formula  space group  functional  result
ZnMg5O6  C2/m, monoclinic  r2SCAN + spin-orbit coupling  valence-band spin splitting 0.00 meV; valence-band linear Rashba/Dresselhaus spin-splitting coefficient 0.00 eV Å; spin splitting of the conduction band 0.00 meV; k-linear conduction-band spin-splitting coefficient 0.00 eV Å
Ag4P2S7  C2/c, monoclinic  r2SCAN + spin-orbit coupling  valence-band spin splitting 0.00 meV; valence-band linear Rashba/Dresselhaus spin-splitting coefficient 0.00 eV Å; spin splitting of the conduction band 0.00 meV; k-linear conduction-band spin-splitting coefficient 0.00 eV Å
MoLa6O12  R-3, rhombohedral  r2SCAN + spin-orbit coupling  valence-band spin splitting 0.00 meV; valence-band linear Rashba/Dresselhaus spin-splitting coefficient 0.00 eV Å; spin splitting of the conduction band 0.00 meV; k-linear conduction-band spin-splitting coefficient 0.00 eV Å
GaC3H7S2  P-1, triclinic  r2SCAN + spin-orbit coupling  valence-band spin splitting 0.00 meV; valence-band linear Rashba/Dresselhaus spin-splitting coefficient 0.00 eV Å; spin splitting of the conduction band 0.00 meV; k-linear conduction-band spin-splitting coefficient 0.00 eV Å
YbRb2I4  I4/mmm, tetragonal  r2SCAN + spin-orbit coupling  valence-band spin splitting 0.00 meV; valence-band linear Rashba/Dresselhaus spin-splitting coefficient 0.00 eV Å; spin splitting of the conduction band 0.00 meV; k-linear conduction-band spin-splitting coefficient 0.00 eV Å
K2CsTeCl  Cmcm, orthorhombic  r2SCAN + spin-orbit coupling  valence-band spin splitting 0.00 meV; valence-band linear Rashba/Dresselhaus spin-splitting coefficient 0.00 eV Å; spin splitting of the conduction band 0.00 meV; k-linear conduction-band spin-splitting coefficient 0.00 eV Å
Ga11O15N  P1  r2SCAN + spin-orbit coupling  valence-band spin splitting 0.00 meV; spin splitting of the conduction band 0.00 meV
CaThBr6  C2/m  r2SCAN + spin-orbit coupling  valence-band spin splitting 0.00 meV; valence-band linear Rashba/Dresselhaus spin-splitting coefficient 0.00 eV Å; spin splitting of the conduction band 0.00 meV; k-linear conduction-band spin-splitting coefficient 0.00 eV Å
FrK4Br5  Immm  r2SCAN + spin-orbit coupling  valence-band spin splitting 0.00 meV; valence-band linear Rashba/Dresselhaus spin-splitting coefficient 0.00 eV Å; spin splitting of the conduction band 0.00 meV; k-linear conduction-band spin-splitting coefficient 0.00 eV Å
niobium oxide triiodide  C2, monoclinic  r2SCAN + spin-orbit coupling  valence-band spin splitting 24 meV; valence-band linear Rashba/Dresselhaus spin-splitting coefficient 0.46 eV Å; spin splitting of the conduction band 7 meV
ScMgTlCl6  P-31c, trigonal  r2SCAN + spin-orbit coupling  valence-band spin splitting 0.00 meV; valence-band linear Rashba/Dresselhaus spin-splitting coefficient 0.00 eV Å; spin splitting of the conduction band 0.00 meV; k-linear conduction-band spin-splitting coefficient 0.00 eV Å
Tl3B3S10  P-1, triclinic  r2SCAN + spin-orbit coupling  valence-band spin splitting 0.00 meV; valence-band linear Rashba/Dresselhaus spin-splitting coefficient 0.00 eV Å; spin splitting of the conduction band 0.00 meV; k-linear conduction-band spin-splitting coefficient 0.00 eV Å
C18H9BO3  C2/c  r2SCAN + spin-orbit coupling  valence-band spin splitting 0.00 meV; valence-band linear Rashba/Dresselhaus spin-splitting coefficient 0.00 eV Å; spin splitting of the conduction band 0.00 meV; k-linear conduction-band spin-splitting coefficient 0.00 eV Å
K2ReOBr5  I4mm  r2SCAN + spin-orbit coupling  valence-band spin splitting 0.00 meV; spin splitting of the conduction band 0.00 meV
ZnPb2O2Br2  C2/m, monoclinic  r2SCAN + spin-orbit coupling  valence-band spin splitting 0.00 meV; valence-band linear Rashba/Dresselhaus spin-splitting coefficient 0.00 eV Å; spin splitting of the conduction band 0.00 meV; k-linear conduction-band spin-splitting coefficient 0.00 eV Å
silver hexathiohypodiphosphate  P2_1/c, monoclinic  r2SCAN + spin-orbit coupling  valence-band spin splitting 0.00 meV; valence-band linear Rashba/Dresselhaus spin-splitting coefficient 0.00 eV Å; spin splitting of the conduction band 0.00 meV; k-linear conduction-band spin-splitting coefficient 0.00 eV Å
zinc molybdate  C2/c, monoclinic  r2SCAN + spin-orbit coupling  valence-band spin splitting 0.00 meV; valence-band linear Rashba/Dresselhaus spin-splitting coefficient 0.00 eV Å; spin splitting of the conduction band 0.00 meV; k-linear conduction-band spin-splitting coefficient 0.00 eV Å
C15H14N2O6  P-1, triclinic  r2SCAN + spin-orbit coupling  valence-band spin splitting 0.00 meV; valence-band linear Rashba/Dresselhaus spin-splitting coefficient 0.00 eV Å; spin splitting of the conduction band 0.00 meV; k-linear conduction-band spin-splitting coefficient 0.00 eV Å
Ba2ScO3Cl  P4/nmm  r2SCAN + spin-orbit coupling  valence-band spin splitting 0.00 meV; valence-band linear Rashba/Dresselhaus spin-splitting coefficient 0.00 eV Å; spin splitting of the conduction band 0.00 meV; k-linear conduction-band spin-splitting coefficient 0.00 eV Å
NbAg2RbCl8  P-1, triclinic  r2SCAN + spin-orbit coupling  valence-band spin splitting 0.00 meV; valence-band linear Rashba/Dresselhaus spin-splitting coefficient 0.00 eV Å; spin splitting of the conduction band 0.00 meV; k-linear conduction-band spin-splitting coefficient 0.00 eV Å
TlS3Br  P-1  r2SCAN + spin-orbit coupling  valence-band spin splitting 0.00 meV; valence-band linear Rashba/Dresselhaus spin-splitting coefficient 0.00 eV Å; spin splitting of the conduction band 0.00 meV; k-linear conduction-band spin-splitting coefficient 0.00 eV Å
Ca3BCNBr2  Pnma, orthorhombic  r2SCAN + spin-orbit coupling  valence-band spin splitting 0.00 meV; valence-band linear Rashba/Dresselhaus spin-splitting coefficient 0.00 eV Å; spin splitting of the conduction band 0.00 meV; k-linear conduction-band spin-splitting coefficient 0.00 eV Å
La4O8PCl  Pmn2_1, orthorhombic  r2SCAN + spin-orbit coupling  valence-band spin splitting 0.00 meV; spin splitting of the conduction band 0.00 meV
C8H14I2N2  Cmce, orthorhombic  r2SCAN + spin-orbit coupling  valence-band spin splitting 0.00 meV; valence-band linear Rashba/Dresselhaus spin-splitting coefficient 0.00 eV Å; spin splitting of the conduction band 0.00 meV; k-linear conduction-band spin-splitting coefficient 0.00 eV Å
HfGa3Cl7  Cm, monoclinic  r2SCAN + spin-orbit coupling  valence-band spin splitting 0.00 meV; spin splitting of the conduction band 82 meV
ordered Sr0.5Ca0.5TiO3  Cmcm, orthorhombic  r2SCAN + spin-orbit coupling  valence-band spin splitting 0.00 meV; valence-band linear Rashba/Dresselhaus spin-splitting coefficient 0.00 eV Å; spin splitting of the conduction band 0.00 meV; k-linear conduction-band spin-splitting coefficient 0.00 eV Å
C4H4F3LiO6S  P2_1/c, monoclinic  r2SCAN + spin-orbit coupling  valence-band spin splitting 0.00 meV; valence-band linear Rashba/Dresselhaus spin-splitting coefficient 0.00 eV Å; spin splitting of the conduction band 0.00 meV; k-linear conduction-band spin-splitting coefficient 0.00 eV Å
C8H6FNO  P2_1, monoclinic  r2SCAN + spin-orbit coupling  valence-band spin splitting 0.00 meV; spin splitting of the conduction band 0.00 meV
Ca6AsN2Br3  C2/m, monoclinic  r2SCAN + spin-orbit coupling  valence-band spin splitting 0.00 meV; valence-band linear Rashba/Dresselhaus spin-splitting coefficient 0.00 eV Å; spin splitting of the conduction band 0.00 meV; k-linear conduction-band spin-splitting coefficient 0.00 eV Å
AuKH2Cl8  P-1, triclinic  r2SCAN + spin-orbit coupling  valence-band spin splitting 0.00 meV; valence-band linear Rashba/Dresselhaus spin-splitting coefficient 0.00 eV Å; spin splitting of the conduction band 0.00 meV; k-linear conduction-band spin-splitting coefficient 0.00 eV Å
AgGaSiSe4  I-4  r2SCAN + spin-orbit coupling  valence-band spin splitting 29 meV; spin splitting of the conduction band 0.00 meV
NaFr2AsF6  Fm-3m, cubic  r2SCAN + spin-orbit coupling  valence-band spin splitting 0.00 meV; valence-band linear Rashba/Dresselhaus spin-splitting coefficient 0.00 eV Å; spin splitting of the conduction band 0.00 meV; k-linear conduction-band spin-splitting coefficient 0.00 eV Å